DFT-r2SCAN predicts that Ba1 Ga4 O12 Sb2 (I4/m) has a Sb 5s orbital occupancy per atom of 0.7, an occupied Sb 5s band center relative to the valence band maximum of -7.69 eV, a Sb 5p orbital occupancy per atom of 1.1, an occupied Sb 5p band center relative to the valence band maximum of -4.22 eV, an O 2p orbital occupancy per atom of 5.0 and an occupied O 2p band center relative to the valence band maximum of -2.21 eV.
DFT-r2SCAN predicts that Sc6SiP2Te3 (C2/m) has an elastic tensor component C46 of -6.2 GPa.
r2SCAN+U gives Cr1 F4 Mg1 (C2/c) a net spin moment of 0.67 μ_B/atom.
r2SCAN shifted to the HSE06 gap + SOC predicts that Bi2Hg3S2Cl8 (C2/m) has a refractive index at 589 nm normal to the ab plane of 2.30, a RI at 589 nm (along b) of 2.39 and a refractive index at 589 nm for light polarized along a of 2.40.
r2SCAN+rVV10 gives La6Bi3AsTe2 (C2/m) a Vzz(As) of -1.23 ×10²¹ V/m², a quadrupole asymmetry parameter for arsenic of 0.23, a size of the As NMR quadrupolar coupling CQ of 9.22 MHz, a position of the highest-frequency peak in the arsenic NQR spectrum of 4.65 MHz, a Vzz(Te) of -2.36 ×10²¹ V/m² and a quadrupole asymmetry parameter for tellurium of 0.17.
DFT-r2SCAN gives CaIn2Ga (I4/mmm) an average QTAIM atomic volume of Ca of 14.3 Å³, an average QTAIM atomic volume of In of 29.0 Å³ and an average QTAIM atomic volume of Ga of 24.3 Å³.
r2SCAN+rVV10 gives In1 P1 S3 Se1 (P1) a computed bandgap of 2.42 eV.
DFT-r2SCAN gives Lu1 O6 Sb1 Sn1 (P312) a computed bandgap of 3.60 eV.